Calculated properties

| Crystal | Symmetry | System | Theory | Remark | Result |
|---|---|---|---|---|---|
| CaPb$_2$SnS$_4$ | P2/m, no. 10 | - | mBEEF | doubtful | harmonic mean of the directional hole effective masses 0.103 m₀ |
| InSbSSe$_2$ | P3m1, no. 156 | nanosheet, 2 ML | DFT-LDA | - | harmonic mean of the directional hole effective masses 0.420 m₀ |
| Al$_5$As$_3$PSb | Cm, no. 8 | - | DFT (PBEsol) | - | harmonic mean of the directional hole effective masses 0.338 m₀; Voigt–Reuss–Hill shear modulus 37.89 GPa; isotropic Young's modulus in the Voigt–Reuss–Hill (VRH) scheme 96.34 GPa; max. Γ phonon freq. (computed cell) 416.9 1/cm; energy relative to the composition-weighted average of Al$_5$As$_4$Sb and Al$_5$P$_4$Sb in their Imm2 forms 2.071 meV/atom; ν$_{VRH}$ 0.271 |
| Ta$_2$SbO$_7$F | Cmmm, no. 65 | - | SCAN+rVV10 | - | harmonic mean of the directional hole effective masses 2.151 m₀ |
| Cd$_4$HgTe$_5$ | I$\bar{4}$m2, no. 119 | - | r2SCAN+D3(BJ)-ATM | - | harmonic mean of the directional hole effective masses 0.162 m₀ |
| CsAlH$_2$ | Cmcm, no. 63 | - | DFT-LDA | - | harmonic mean of the directional hole effective masses 0.277 m₀ |
| Hf$_4$PtS$_{10}$ | C2/m, no. 12 | nanosheet, 2 ML | rVV10 | - | harmonic mean of the directional hole effective masses 0.479 m₀ |
| Cs$_2$NiH$_4$ | I4/mmm, no. 139 | - | DFT-LDA | - | harmonic mean of the directional hole effective masses 7.697 m₀; Voigt–Reuss–Hill shear modulus 4.41 GPa; isotropic Young's modulus in the Voigt–Reuss–Hill (VRH) scheme 12.15 GPa; c$_{11}$ 16.82 GPa; c$_{12}$ 15.26 GPa |
| In10AlGaP12 | Cm | - | MVS | - | harmonic mean of the directional hole effective masses 0.271 m₀ |
| Zn$_8$Te$_3$Se$_5$ | Cm, no. 8 | - | r2SCAN+D3(BJ) | - | harmonic mean of the directional hole effective masses 0.391 m₀; energy relative to the composition-weighted average of ZnTe and ZnSe in their R$\bar{3}$m forms 10.30 meV/atom |
| CaBi$_2$O$_4$ | R$\bar{3}$m, no. 166 | nanosheet, 2 ML | rev-vdW-DF2 | - | harmonic mean of the directional hole effective masses 1.096 m₀ |
| Rb$_2$ZnGe | Cmcm, no. 63 | - | r2SCAN+SOC | - | harmonic mean of the directional hole effective masses 1.315 m₀ |
| Mg2Cd3STe4 | Imm2 | - | r2SCAN meta-GGA | - | harmonic mean of the directional hole effective masses 0.491 m₀ |
| SrAuSbTe$_3$ | P2$_1$/m, no. 11 | - | DFT (PBEsol) | doubtful | harmonic mean of the directional hole effective masses 0.333 m₀ |
| NiC4N2H8O4 | C2/m | sheet, 1 layer | optPBE-vdW | doubtful | harmonic mean of the directional hole effective masses 1.172 m₀ |
| Pb2GeO4 | Fddd | - | BEEF-vdW | - | harmonic mean of the directional hole effective masses 1.031 m₀ |
| KRb3Li4Te4 | I4mm | - | AK13 | doubtful | harmonic mean of the directional hole effective masses 1.262 m₀ |
| Ba$_4$Sr$_4$Cu$_3$AgSb$_4$ | P$\bar{4}$3m, no. 215 | - | r2SCAN meta-GGA | - | harmonic mean of the directional hole effective masses 0.136 m₀; median optical excitation energy 1.005 eV; energy relative to the composition-weighted average of BaSrAgSb and BaSrCuSb in their F$\bar{4}$3m forms 0.433 meV/atom |
| Rb$_2$SrSnTe$_4$ | I$\bar{4}$2m, no. 121 | - | PBEsol+D3(BJ) | - | harmonic mean of the directional hole effective masses 1.162 m₀ |
| Fr$_2$SbAs$_2$ | C2/m, no. 12 | - | r2SCAN meta-GGA | - | harmonic mean of the directional hole effective masses 0.606 m₀; energy relative to the composition-weighted average of Fr$_2$Sb$_3$ and Fr$_2$As$_3$ in their Fmmm forms 15.94 meV/atom |
| Ba3Sr3ZrO8 | C2/m | - | r2SCAN meta-GGA | - | harmonic mean of the directional hole effective masses 0.912 m₀; Voigt–Reuss–Hill shear modulus 47.69 GPa; isotropic Young's modulus in the Voigt–Reuss–Hill (VRH) scheme 120.6 GPa; ν$_{VRH}$ 0.264; longitudinal acoustic velocity (polycrystalline average) 5.378 km s⁻¹; v$_t$ (polycrystal) 3.044 km s⁻¹ |
| BaAg$_2$HfSe$_4$ | I222, no. 23 | - | DFT-LDA | - | harmonic mean of the directional hole effective masses 0.324 m₀ |
| Bi$_5$SbTe$_9$ | Cm, no. 8 | - | r2SCAN+D4 | - | harmonic mean of the directional hole effective masses 0.187 m₀ |
| LuH$_2$Br | R$\bar{3}$m, no. 166 | - | rev-vdW-DF2 | - | harmonic mean of the directional hole effective masses 0.215 m₀ |
| Tl$_2$ZnSiTe$_4$ | I$\bar{4}$2m, no. 121 | - | r2SCAN+SOC | - | harmonic mean of the directional hole effective masses 0.523 m₀ |
| Bi$_4$Sb$_2$Se$_4$S$_2$Te$_3$ | P$\bar{1}$, no. 2 | - | HSE06+D3 | doubtful | harmonic mean of the directional hole effective masses 1.120 m₀ |
| VTeI | P2$_1$/m, no. 11 | - | PBEsol+SOC | doubtful | harmonic mean of the directional hole effective masses 2.644 m₀ |
| Sr$_3$CoC$_3$N$_3$ | P6$_3$/m, no. 176 | - | r2SCAN meta-GGA | - | harmonic mean of the directional hole effective masses 3.403 m₀ |
| RbLiSnBr$_5$Cl | P1, no. 1 | - | r2SCAN meta-GGA | doubtful | harmonic mean of the directional hole effective masses 2.261 m₀ |
| La$_7$LuSi$_8$O$_{28}$ | P1, no. 1 | - | DFT (PBEsol) | doubtful | harmonic mean of the directional hole effective masses 2.424 m₀ |
| At$_2$Br | C2, no. 5 | - | rev-vdW-DF2 | doubtful | harmonic mean of the directional hole effective masses 1.411 m₀ |
| NaMg$_2$AlSe$_4$ | I$\bar{4}$2m, no. 121 | - | OFR2 | doubtful | harmonic mean of the directional hole effective masses 1.713 m₀ |